compound; space group; system; method; remark; result
amorphous HfO2 on amorphous InGa3Zn2O8; -; "O atom (bonded to 1 Zn at 2.08 Å, 1 Hf at 2.15 Å and 1 In at 2.20 Å; 4.5 Å from the defect's centre; 1.9 Å into the amorphous InGa3Zn2O8 from the interface) at an O vacancy (charge +2; 2.0 Å into the amorphous HfO2 from the interface) in a stack"; r2SCAN ΔSCF on HSE06 geometries; "atoms' shifts narrowly missed their lab check; one small model of the interface"; ΔBE (O 1s, same atom, with defect minus without) 0.58 eV
hydroxylated h-La₂O₃(0001) with 10.0 OH nm⁻²; -; "surface O atom (bonded to O and 3 La; 2.6 Å below the adsorbate-free surface's top heavy atom) beside reacted Cl2 (split into 2 × Cl (on La)), adsorbed at an areal density of 0.83/nm²"; r2SCAN ΔSCF on r2SCAN+rVV10 geometries; "its lab check passed, but had no case like this; one of several forms of this termination; the surface is metastable, as it has a lower form; the substrate's O line converged slowly; other products may be lower; a little less sure, as it converged slowly"; "ΔBE(O 1s) vs. the substrate peak 2.78 eV; final-state contribution to the O 1s core-level shift relative to the substrate peak 0.42 eV"
amorphous oxide with a metal composition of In:Ga:Zn = 10:1:1; -; hydroxyl's O at an O vacancy holding two H (charge +2); r2SCAN ΔSCF; "a learned potential made the glass; without the cell's charged background, about 0.2 eV higher per unit of positive charge; some sites include a lasting rearrangement of the glass"; "avg. ΔBE(O 1s) (7 sites, vs. mean O BE of the defect-free film) 1.57 eV; O 1s binding energy minus its mean over O atoms in the defect-free film, lowest of 7 sites 1.18 eV; highest of 7 site-resolved oxygen 1s binding-energy shifts, with the oxygen mean in the defect-free film taken as zero 1.84 eV"
hydroxyl-covered monoclinic HfO₂(001) with a bridging OH density of 7.6 × 10¹⁴ cm⁻²; -; "O atom (in C7H12HfNO; bonded to H and Hf, and to Hf of the surface) of the adsorbed product of the step O-Hf(C5H5)(NMe2)2* + H2O → O-Hf(C5H5)(NMe2)(OH)* + HNMe2 (earlier: HfCp(NMe2)3 binds at O-H and loses NMe2 as HNMe2), adsorbed at an areal density of 0.95/nm²"; HSE06 ΔSCF on r2SCAN+rVV10 geometries; "not checked against measurements; the product may have lower forms"; E_B(O 1s) − E_B(O 1s of O bonded to 2 H in gas-phase H₂O) -3.07 eV
cubic scandia; -; (Mg_Sc–Mg_Sc) defect complex, charge 0, on the Sc site with 6 O at 2.08 to 2.16 Å and the Sc site with 6 O at 2.12 Å, atom: O with 1 O at 1.53 Å, 2 Mg at 2.04 to 2.34 Å and 1 Sc at 2.29 Å, 2.0 Å from the defect; HSE06 ΔSCF on r2SCAN geometries; such values missed their lab check; O 1s core-level binding energy shift from the defect-free crystal 2.45 eV
HfZrO4; Pc; N on O's site next to Ta on Hf's site, polar orthorhombic phase, Hf and Zr in alternate (001) planes, charge -2, on the O site with 2 Hf at 2.13 to 2.25 Å and 2 Zr at 2.13 to 2.26 Å, atom: O with 1 Hf at 2.04 Å, 1 Ta at 2.12 Å, 2 Zr at 2.16 to 2.62 Å, 2 O at 2.49 to 2.56 Å and 1 N at 2.63 Å, 2.1 Å from the defect; PBEsol ΔSCF on r2SCAN geometries; such values missed their lab check; "O 1s XPS chemical shift vs. the equivalent site in the defect-free crystal -0.11 eV; O 1s core-level binding energy shift relative to the average over O sites in the perfect crystal -0.34 eV"
SiO₂ on (110)-oriented Si; -; "O atom (bonded to 2 Si at 1.61 to 1.63 Å with an angle of 150°; 2.5 Å from the defect's centre; 0.2 Å into the amorphous SiO2 from the interface) at interstitial H (charge +1; 1.3 Å into the Si from the interface) in a stack"; HSE06 ΔSCF; "atoms' shifts narrowly missed their lab check; one small model of the interface"; ΔBE (O 1s, same atom, with defect minus without) 1.02 eV
amorphous HfO₂/amorphous In₂O₃ heterostructure; -; "O atom (bonded to 1 H at 0.97 Å and 2 In at 2.08 to 2.19 Å; bonded to the added H; 3.2 Å into the amorphous In2O3 from the interface) at an In vacancy with added 3 H (charge +2; 3.5 Å into the amorphous In2O3 from the interface) in a stack"; r2SCAN ΔSCF on HSE06 geometries; "atoms' shifts narrowly missed their lab check; one small model of the interface; includes a wider rearrangement of the stack"; oxygen 1s binding energy minus its average over the interior of the amorphous In₂O₃ lacking the defect 1.26 eV
amorphous SiO₂/amorphous InGaZnO₄ heterostructure; -; "O atom (bonded to 1 Ga at 1.85 Å, 1 Zn at 1.92 Å and 1 In at 2.12 Å; 2.8 Å from the defect's centre; 4.1 Å into the amorphous InGaZnO4 from the interface) at an O vacancy (charge +2; 2.2 Å into the amorphous InGaZnO4 from the interface) in a stack"; PBEsol ΔSCF on HSE06 geometries; "atoms' shifts narrowly missed their lab check; one small model of the interface; includes a wider rearrangement of the stack; an unsure alignment; the defect has rebonded away from its first site"; "ΔBE (O 1s, same atom, with defect minus without) -0.28 eV; O 1s chemical shift due to initial-state effects, relative to the same atom in the defect-free system -0.34 eV; screening part of the defect-induced O 1s core-level shift (same atom, with vs. without the defect) 0.06 eV"
amorphous Hf0.5Zr0.5O2 on amorphous SiO2; -; "O atom (bonded to 1 Si at 1.64 Å, 1 Hf at 2.21 Å and 1 Zr at 2.21 Å; 4.5 Å from the defect's centre; 0.9 Å into the amorphous Hf0.5Zr0.5O2 from the interface) at an O vacancy (charge 0; 3.1 Å into the amorphous SiO2 from the interface) in a stack"; HSE06 ΔSCF; "atoms' shifts narrowly missed their lab check; one small model of the interface"; ΔBE (O 1s, same atom, with defect minus without) -0.02 eV
(101) surface of α-cristobalite SiO₂ bearing 2.4 trimethylsiloxy and 2.4 OH groups per square nanometer; -; "O atom (in a molecule with no bond to the surface; bonded to H and P; donating an H bond to O; one of 2 alike) of intact adsorbed BuPO3H2, adsorbed at an areal density of 0.61/nm²"; r2SCAN ΔSCF on r2SCAN+rVV10 geometries; "not checked against measurements; one of several forms of this termination"; "core-level O 1s binding-energy shift (relative to O bonded to H and P in gaseous BuPO3H2) -1.69 eV; initial-state part of the O 1s shift (relative to O bonded to H and P in gaseous BuPO3H2) -0.56 eV; final-state (screening) part of the O 1s shift (relative to O bonded to H and P in gaseous BuPO3H2) -1.13 eV"
La-doped HfO₂/SiO₂/Si(001); -; "O atom (bonded to 2 Si at 1.64 to 1.65 Å with an angle of 144°; 2.0 Å from the defect's centre; 0.1 Å into the Si from the Si/SiO2 interface at the channel's upper face) at a Si dangling bond (backed by two Si and one O) with added F (charge 0; 0.1 Å into the amorphous SiO2 from the Si/SiO2 interface at the channel's upper face) in a stack"; HSE06 ΔSCF; "atoms' shifts narrowly missed their lab check; one small model of the interface"; ΔBE (O 1s, same atom, with defect minus without) 0.17 eV
amorphous Al2O3 between Mo(110) electrodes with 6.2 more O per nm²; -; "O atom (bonded to 2 Al at 1.72 to 1.86 Å and 1 La at 2.29 Å; bonded to the added La; 3.5 Å into the amorphous Al2O3 from the electrode's outer plane) at La on Al's site (2.4 Å into the amorphous Al2O3 from the electrode's outer plane) in a stack"; r2SCAN ΔSCF; "atoms' shifts narrowly missed their lab check; one small model of the interface; the stack has a lower, rebuilt form; the shift's zero is unsure by a few tenths of an eV"; O 1s core-level shift (CLS) referenced to the average binding energy 3 to 5.5 Å from the metal in amorphous Al₂O₃ with the defect absent -1.23 eV
amorphous HfO₂/amorphous SiO₂ heterostructure; -; "O atom (bonded to 3 Hf at 2.01 to 2.07 Å; 2.1 Å from the defect's centre; 3.0 Å into the amorphous HfO2 from the interface) at interstitial H (charge -1; 2.9 Å into the amorphous HfO2 from the interface) in a stack"; HSE06 ΔSCF; "atoms' shifts narrowly missed their lab check; one small model of the interface; includes a wider rearrangement of the stack"; oxygen 1s binding energy minus its average over the interior of the amorphous HfO₂ lacking the defect -0.55 eV
amorphous Al2O3 on amorphous InGaZn4O7; -; "added O atom (bonded to 2 Al at 1.78 to 1.84 Å and 1 In at 2.12 Å; 0.3 Å into the amorphous Al2O3 from the interface) at interstitial O (charge -2; 0.3 Å into the amorphous Al2O3 from the interface) in a stack"; PBEsol ΔSCF on HSE06 geometries; "atoms' shifts narrowly missed their lab check; one small model of the interface; includes a wider rearrangement of the stack; atoms move off their sites"; "oxygen 1s binding energy minus its average over the interior of the amorphous Al₂O₃ lacking the defect -0.37 eV; ΔE_init(O 1s) relative to the mean binding energy inside defect-free a-Al₂O₃ 0.14 eV; O 1s CLS, screening part (ref. mean line inside defect-free a-Al₂O₃) -0.51 eV"
amorphous indium zinc oxide with an atomic In:Zn ratio of 1:5; -; "O atom (neighbours Zn at 1.94 Å (which has 4 O), Zn at 1.95 Å (4 O), Zn at 2.02 Å (4 O), In at 2.23 Å (6 O); 3.99 Å from the defect) at an O vacancy (charge 0; the missing O was bonded to 2 In and 2 Zn; nearest metals In at 1.2 Å, Zn at 2.0 Å, In at 2.5 Å, Zn at 2.7 Å and Zn at 3.6 Å)"; HSE06 ΔSCF on r2SCAN geometries; "not checked against measurements; a learned potential made the glass"; O 1s core-level binding energy shift relative to the O average in the defect-free film -0.21 eV